Calculated properties

crystal	symmetry	system	method	remark	result
TiW2Si6	I4/mmm	-	r²SCAN	-	share of the positive part of the expansion at 300 K that modes with a negative Grüneisen parameter cancel, by r2SCAN 0.00 %; mean linear thermal expansion at 300 K in the full quasi-harmonic approximation by r2SCAN 7.8 10⁻⁶/K; mismatch between 21 × 10⁻⁶/K and the mean linear thermal expansion at 300 K by r2SCAN 13.5 10⁻⁶/K
thiospinel nickel cobalt sulfide	-	-	r2SCAN, from the Fermi surface	-	mean plasma frequency 2.75 eV
InSe	I4/mmm	(211) surface	r²SCAN	-	surface energy 0.22 J/m2
CdZn3S4	P-43m	-	r²SCAN	-	density 4.33 g/cm³; energy above competing phases 18 meV/atom; cohesive energy 3.08 eV/atom
WSc2O6	P4_2/mnm	-	r²SCAN	-	electronic permittivity by r2SCAN 5.07
ZnNi4La2Si3	P-4m2	(112) facet, nonmagnetic calculation	r²SCAN	-	surface energy 1.30 J/m2
TeSO5	P-1	wavelength: 248, thickness: 2000, diameter: 80, bias: 5, gap: HSE06, bands: semilocal, shift: 0.38	HSE06, with r2SCAN's spin-orbit correction and a shift set by hand	with an input set by hand	calculated band gap in the photodiode 4.95 eV
Cd3Mg2Se5	I-4m2	-	r2SCAN+rVV10	-	lattice thermal conductivity along a at 300 K by the Boltzmann equation in r2SCAN 5.23 W/(m K); lattice thermal conductivity along b at 300 K by the Boltzmann equation in r2SCAN 5.23 W/(m K); lattice thermal conductivity along c at 300 K by the Boltzmann equation in r2SCAN 3.85 W/(m K); free path beyond which half of the heat is carried at 300 K by the Boltzmann equation in r2SCAN 74.4 nm; mean lattice thermal conductivity with one isotope of each element at 300 K by the Boltzmann equation in r2SCAN 4.88 W/(m K); share of the heat-carrying phonons' scattering that is by four-phonon collisions at 300 K by the Boltzmann equation in r2SCAN 23.7 %